DFT results

Crystal	Symmetry	Case	Functional	Remark	Result
low-density amorphous InGaZnO₄ (5.53 g/cm³)	-	In atom (bonded to 5 O; to 6 O without the defect; 2.50 Å from the defect) at an O vacancy (charge 0; the missing O was bonded to 2 In, 1 Ga and 1 Zn; nearest metals Ga at 1.4 Å, Zn at 1.6 Å, In at 2.5 Å, In at 2.9 Å and Ga at 3.1 Å)	HSE06 on r2SCAN geometries	such values missed their lab check, which had only other elements; a learned potential made the glass	¹¹⁵In C_Q 163 MHz
clean 2×1-reconstructed Si(001) with two top layers of Ge	-	neutral As atom on Si's site, 2.36 nm² surface cell	RPBE//r2SCAN+rVV10	r2SCAN+rVV10 missed its lab check; the reference has a trapped carrier, so it depends on that one's depth	third-layer segregation energy between the dimer rows, referenced to the ninth layer, negative if favourable -0.24 eV; E_seg, 9th → 3rd layer, under a dimer row (negative if favorable) -0.47 eV; E(layer 4, between dimer rows) − E(layer 9) -0.18 eV; segregation energy from the ninth to the fourth atomic layer (under a dimer row), negative if favourable -0.26 eV; E_seg, 9th → 6th layer (negative if favorable) -0.14 eV
O-precovered Ru(0001) (0.25 ML, hcp sites, 2×2)	-	N atom (in C6H18N3Sn; bonded to 2 C and Sn; N-C 1.41 to 1.45 Å, N-Sn 2.12 Å) of reacted Sn(NMe2)4 (split into C6H18N3Sn (on Ru) and C2H6N (on Ru)), at a coverage of 0.99/nm²	RPBE ΔSCF on r2SCAN+rVV10 geometries	not checked against measurements; other products may be lower	N 1s core-level shift (CLS) from N bonded to 2 C and one Sn in the isolated Sn(NMe2)4 molecule, aligned to the vacuum level by adding the adsorbate-free slab's work function -0.71 eV
OH/NH-terminated β-Si₃N₄(0001) (6.0 and 6.0 nm⁻², respectively)	-	ordered monolayer of the silanetriol C4H12O3Si (O-H* + R-Si(OH)3 → O-Si(OH)2R* + H2O, R = butyl), areal density 2 nm⁻², 1-molecule supercell	optB88-vdW on rev-vdW-DF2 geometries	not checked against measurements; the silanes aren't cross-linked	ΔE_rxn per molecule (vs uncoated surface + gas, negative if favourable) -1.13 eV
the gas-phase dissociation ZnCl2(OH2) → ZnCl(OH2) + Cl	-	-	r2SCAN-D4//ωB97X-D3(BJ)	not checked against measurements	bond strength (BDE, 0 K) 4.53 eV
LuNi₂Ge₂	I4/mmm, #139	r2SCAN-optimized geometry	HSE06	-	specific Sharvin conductance, (001) plane 0.819 ×10¹⁵ S/m²; specific Sharvin conductance, (100) plane 0.647 ×10¹⁵ S/m²; specific Sharvin conductance, (110) plane 0.624 ×10¹⁵ S/m²; specific Sharvin conductance, (101) plane 0.691 ×10¹⁵ S/m²; specific Sharvin conductance, (111) plane 0.647 ×10¹⁵ S/m²
amorphous In-Ga oxide (In:Ga = 2:1)	-	O atom (bonded to 3 In and 1 Ga; 2.57 Å from the defect) at an O vacancy holding two H (charge 0; as two H on metals; the missing O was bonded to 4 In; nearest metals In at 2.1 Å, In at 2.2 Å, In at 2.6 Å, In at 2.6 Å and In at 3.5 Å)	LAK on r2SCAN geometries	such values missed their lab check; a learned potential made the glass	C_Q (e²qQ/h) of ¹⁷O 2.17 MHz
AlMe3 adsorbed on a free monolayer of WSe2	-	0.66 intact molecules per nm²	HSE06-D3//r2SCAN+rVV10	not checked against measurements	adsorption energy relative to ½ Al2Me6 -0.30 eV
the reaction CH2C* → CH2* + C* on Si-terminated hexagonal MoSi2(10-11)	-	-	r2SCAN+rVV10//rev-vdW-DF2	the same calculation in rev-vdW-DF2 missed its lab check; no saddle was found on the path	top of the proposed energy profile, referenced to the adsorbed reactant 1.59 eV
α-cristobalite SiO2(101) with 4.9 NH2 per nm²	-	gain peak (mostly the N-H stretch of weakly hydrogen-bonded NH bonded to two Si) in the infrared difference spectrum (after less before, reacting groups only, field normal to the surface, 20 cm-1 line width) of the step N-H* + SiMe3(NMe2) → N-SiMe3* + HNMe2, 1.6 nm² cell	r2SCAN+rVV10	not checked against measurements; one of several forms of this termination; the product may have lower forms	increase in infrared intensity per cell (equivalent single line of the same height) 3.5 km/mol
amorphous InGaZnO_x (In/Ga/Zn molar ratio 4/1/1)	-	In atom (bonded to 5 O; 3.62 Å from the defect) at an O vacancy (charge 0; the missing O was bonded to 2 In, 1 Ga and 1 Zn; nearest metals Ga at 1.3 Å, In at 2.0 Å, In at 2.4 Å, Zn at 2.5 Å and In at 3.5 Å)	LAK on r2SCAN geometries	such values missed their lab check, which had only other elements; a learned potential made the glass	¹¹⁵In C_Q 207 MHz
pair of bare Ru(0001) and, as its reference, amorphous HfO₂ with 6.7 OH/nm²	-	initial uptake of (cyclopentadienyl)tris(dimethylamido)hafnium after the inhibitor diethyl sulfide (100 Pa; a full layer wherever it stays), precursor partial pressure 10 Pa	transition-state theory on optB88-vdW//r2SCAN+rVV10 (no better than guessing on published processes)	r2SCAN+rVV10 missed its lab check on sticking probabilities; first steps on ideal surfaces, not a film's selectivity; one patch of a glass that a learned potential made; this approach missed its lab check on selectivity; uptake on Ru(0001) is rough	log10 of the uptake rate ratio of Ru(0001) to HfO₂ at 150 °C -11.2; log10 of the uptake rate ratio of Ru(0001) to HfO₂ at 250 °C -11.2; log10 of the uptake rate ratio of Ru(0001) to HfO₂ at 350 °C -11.1
single Cu atom on freestanding pristine monolayer SnS₂ in the 1T phase	-	-	RPBE on r2SCAN+rVV10 geometries	the same calculation in r2SCAN+rVV10 missed its lab check	E_sheet + E_free atom − E_sheet+atom at the most stable site 2.22 eV; energy at the penetration transition state, referenced to the free atom -0.06 eV
first intermediate in the aqueous cleavage of the Ge-Ge bond of GeH(GeH3)2-GeH3 (a cluster model of germanium) by water	-	3 further explicit waters, in pure water, direct path with no adduct; at this point: with the bond broken and a new group on the center	B3LYP-D4/C-PCM	-	interatomic distance r(Ge-Ge) for the bond to the departing group 4.232 Å; Ge–O distance to the incoming group 1.879 Å; ∠(new ligand–central atom–leaving group) 85 °
the reaction SiI2OH* → SiIOH* + I* on Si-terminated tetragonal WSi2(112)	-	-	rev-vdW-DF2	not checked against measurements	reaction energy with each species adsorbed separately -0.32 eV
BAs	F4̄3m, #216	Shockley partial of 30° character, Burgers vector 1/6⟨112⟩, line along ⟨110⟩, glide plane (111), core structure: shuffle set, without the glide set's core column, dipole array with cores 16 Å apart	r2SCAN	not checked against measurements	minimum bond angle at the As core 103 °; maximum bond angle at the As core 117 °; (ΔV/V_bulk)_min of the atomic Voronoi cells at the As core -3.9 %; max. ΔV/V_bulk of the atomic Voronoi cells at the As core 31.3 %
free-standing ZrO₂ slab (parent phase: polar orthorhombic Pca21, orientation: (011), cation layers: 8)	-	P along c, 1 F⁻ added to the P+ surface and 1 H⁺ to the P− surface per 38 Å²	one-shot HSE06 on r2SCAN+rVV10 orbitals and geometries	this method missed its lab check; sensitive to the arrangement of H; the k-mesh can miss a band edge	depth of the bulk valence band maximum below the vacuum level of the positive polar face 9.24 eV; IP (bulk VBM, P⁻ surface) 6.86 eV
formation of acac* and Si(CH₃)₂* from Si(CH₃)₂(OC(CH₃)(CHC(CH₃)(O)))* on the (110) surface of molybdenum	-	acac: acetylacetonate	harmonic transition-state theory on optB88-vdW//rev-vdW-DF2	the same calculation in rev-vdW-DF2 missed its lab check on barriers	lg(k_fwd/s⁻¹) at 200 °C 12.1; lg(k_fwd/s⁻¹) at 300 °C 12.2; lg(k_fwd/s⁻¹) at 400 °C 12.4; lg(k_rev/s⁻¹) at 300 °C, site-normalised, unit coverages 9.0
Rh(111) with adsorbed RhCl(PF₃)₂	-	-	rev-vdW-DF2	-	shortest rhodium-rhodium bond from adsorbate to surface 2.53 Å; shortest interfacial Cl–Rh bond, adsorbate Cl to surface Rh 2.37 Å; shortest interfacial P–Rh bond, adsorbate P to surface Rh 2.22 Å; Rh-Cl bond length of the adsorbed species 2.41 Å; longest intra-adsorbate Rh-P bond length 2.43 Å; longest intra-adsorbate F-P bond length 1.65 Å
the second intermediate in the aqueous cleavage of the Si-N bond of Si(NHSiH3)(OSiH3)(OH)-NHSiH3 (a cluster model of silicon oxynitride) by HF	-	3 further explicit waters, etchant at 1 mol/L, associative path; at this point: adduct	ωB97M-V/SMD//B3LYP-D4	-	bond order (Wiberg) of the Si–N linkage to the departing fragment 0.40; IAO-derived charge of the silicon center 1.84 e; intrinsic atomic orbital (IAO) charge of the departing nitrogen -0.94 e; Wiberg bond order (WBO) of the new silicon–fluorine bond 0.49
free pair of neutral neon and vanadium atoms	-	lowest-lying state found, central collision (b = 0), energy in the centre-of-mass frame	scalar-relativistic LDA	not checked against measurements	classical turning point at 1 eV 1.742 Å; classical turning point at 3 eV 1.555 Å; classical turning point at 10 eV 1.321 Å; classical turning point at 30 eV 1.088 Å; classical turning point at 100 eV 0.804 Å; classical turning point at 300 eV 0.585 Å
Ga₂O₃ (amorphous)	-	O atom (bonded to 3 Ga; 3.03 Å from the defect) at an O vacancy (charge 0; the missing O was bonded to 3 Ga; nearest metals Ga at 1.6 Å, Ga at 1.6 Å, Ga at 1.9 Å, Ga at 3.4 Å and Ga at 3.5 Å)	LAK on r2SCAN geometries	such values missed their lab check; a learned potential made the glass	C_Q (e²qQ/h) of ¹⁷O 4.68 MHz
amorphous InGaZnO_x (In/Ga/Zn molar ratio 1/1/4)	-	O atom (bonded to 1 In and 3 Zn at 1.98 to 2.12 Å), quenched structure 4, no defects	HSE06 on r2SCAN geometries	such values missed their lab check; a learned potential made the glass; the sign means little, as η is near 1	C_Q (e²qQ/h) of ¹⁷O 1.60 MHz
amorphous Al2O3 with 7.2 OH per nm²	-	reaction OH* + AcOH → OAc* + H2O (AcOH = acetic acid), 1.11 nm² cell, gas at 10 Pa	transition-state theory on r2SCAN+rVV10	this method missed its lab check on sticking probabilities; includes a surface proton's move; one patch of a glass that a learned potential made; other bonds change too; the slab has a lower form; with estimated vibrations	log10(r_net / s⁻¹) per site at 150 °C, competing reactions neglected 4.5; log10(r_net / s⁻¹) per site at 250 °C, competing reactions neglected 4.5; log10(r_net / s⁻¹) per site at 350 °C, competing reactions neglected 4.4; log10(r_net / s⁻¹) per site at 450 °C, competing reactions neglected 4.3
fluorinated (1̄11) surface of monoclinic HfO₂ with 18.3 fluorine atoms per square nanometer	-	recoil ejection of O from the surface, kick 25° from the outward normal at a random open azimuth to the O atom, which has 3 O-Hf bonds to the surface and lies 1.84 Å below the highest atom, 1.31 nm² cell at 0 K	RPBE on r2SCAN geometries	not checked against measurements	energy required to fully detach neutral O without re-optimisation of any atomic positions 9.03 eV
aqueous cleavage of the Si-O bond of Si(OH)3-OB(OH)3⁻ (a cluster model of borosilicate glass) by water	-	in neat water with 3 additional explicit waters, associative route	r2SCAN-D4/SMD//B3LYP-D4	this method missed its lab check	Gibbs energy of activation at 25 °C taken as the largest increase from the reactants or any preceding minimum 91.9 kJ/mol; log10 of the reaction rate per bond in 1/s from the Eyring equation for pure water at 25 °C -3.3
ordinary Si–O bond in the vicinity of the interface of amorphous HfO₂ on amorphous SiO₂	-	1.3 Å into the amorphous SiO2 from interface 1, total charge 0, reaction: Si-O + H2 → Si-H + H-O	HSE06	one path at one site in one model; not checked against measurements	initial-state energy, EIS, with the lone neutral site and H₂ in the gas phase as the energy zero 0.10 eV; saddle-point energy relative to the neutral site and H₂ at infinite separation 4.08 eV
one Ge atom filling a monovacancy 4.7 Å beneath the Al(111) surface	-	-	RPBE on rescaled rev-vdW-DF2 geometries	the same calculation in rev-vdW-DF2 missed its lab check on pure metals	formation energy of substitutional Ge on the Al site (referenced to the elemental solids) 0.44 eV
Pd₂As	Cmc2₁, #36	r2SCAN cell and atomic positions, with b > c > a	PBEsol + Boltzmann transport with a constant mean free path	not checked against measurements	Δρ⊥/ρ0 (orbital, averaged over three axes, Bλ = 100 T·nm) 2.3 %; Δρ⊥/ρ0 (orbital, averaged over three axes, Bλ = 1000 T·nm) 78 %; longitudinal orbital magnetoresistance Δρ/ρ at Bℓ = 100 T nm, averaged over three axes 1.0 %; longitudinal orbital magnetoresistance Δρ/ρ at Bℓ = 1000 T nm, averaged over three axes 20 %
missing O atom with 2 H atoms added, near the boundary of amorphous HfO₂ on amorphous In₂O₃	-	2.0 Å deep in a-HfO₂, measured from interface 1	HSE06	one site in one model; a lower structure may be missing; the passivant doesn't stay bonded at the defect; not checked against measurements	DFT reaction energy of passivation against H₂ molecules, EF at mid-gap in amorphous In₂O₃ (negative values exothermic) -4.62 eV
Si on Hf's site in a stack of amorphous HfO₂ between Ti₃AlC(001) electrodes	-	3.2 Å from the electrode's outer plane at interface 1, in the amorphous HfO2, at a site bonded to 1 Al + 5 O, 7.2×10¹³ per cm²	PBEsol	one site in one model; another form of the defect shifts it differently; the oxide holds a little charge at the Fermi level; only its sign was checked against measurements	electron Schottky barrier shift (positive if the effective work function rises) -0.20 eV
reaction Ta((CH3)3CN)(N(CH3)2)N* → Ta((CH3)3CN)(N(CH3)2)* + N* on N-terminated ε-TaN(10-11)	-	-	rev-vdW-DF2	this method missed its lab check	energy barrier for the surface reaction from the adsorbed initial state 1.18 eV